1. Sn₄Pd₂Y₃ [C2/m]: r²SCAN field gradient Vzz (Pd) 2.49 ×10²¹ V/m², field gradient's asymmetry (Pd) 0.95, quadrupole coupling size (Pd) 39.8 MHz, highest NQR line (Pd) 10.6 MHz
2. MnLi₅O₄ [P-1]: r²SCAN+U formation energy -2.08 eV per atom
3. TmPd2Si2 [I4/mmm]: r²SCAN reflectance (450 nm) 44 %, reflectance (550 nm) 53 %, reflectance (633 nm) 59 %, reflectance (650 nm) 59 %
4. Fe₇Sc₃B₂ [R-3m]: r²SCAN interband ε2 (0.5 eV) 53, interband ε2 (0.75 eV) 47, interband ε2 (1 eV) 48, interband ε2 (1.25 eV) 40, interband ε2 (1.5 eV) 30, interband ε2 (2 eV) 20
5. RhCuKF₆ [Imma]: r²SCAN electron effective mass 15.00 electron masses
6. Cr(SO4)2Br [C2/m]: r²SCAN+U+rVV10 quadrupole coupling size (S) 5.47 MHz, highest NQR line (S) 2.75 MHz, field gradient Vzz (Br) -71.8 ×10²¹ V/m², field gradient's asymmetry (Br) 0.77, quadrupole coupling size (Br) 536 MHz, highest NQR line (Br) 293 MHz
7. C₂₈H₄₆Mn [P-1]: r²SCAN+rVV10 electrons per atom (filled shells, Mn 3d) 5.7, band centre from the valence band top (filled shells, Mn 3d) -1.20 eV, electrons per atom (filled shells, C 2p) 3.2, band centre from the valence band top (filled shells, C 2p) -6.59 eV, electrons per atom (filled shells, H 1s) 0.6, band centre from the valence band top (filled shells, H 1s) -6.36 eV
8. GaPb₂LiCl₆ [R3]: r²SCAN+rVV10 shifted to the HSE06 gap refractive index at 589 nm (across c) 2.10, refractive index at 589 nm (along c) 2.08
9. NiKBr₃ [P6₃/mmc]: r²SCAN+U+rVV10 magnetic moment 0.00 μB per atom
10. Ag5ClF4 [I4/m]: r²SCAN field gradient Vzz (Cl) 3.65 ×10²¹ V/m², field gradient's asymmetry (Cl) 0.00, quadrupole coupling size (Cl) 7.20 MHz, highest NQR line (Cl) 3.60 MHz, field gradient Vzz (F) 2.46 ×10²¹ V/m², field gradient's asymmetry (F) 0.01
11. RbCsGeO₂Se [C2/m]: r²SCAN+rVV10 volume 26.3 Å³ per atom
12. In₂Cs₂Br₅ [Ima2]: r²SCAN+rVV10 band centre from the Fermi level (filled shells, Br 4p) -3.79 eV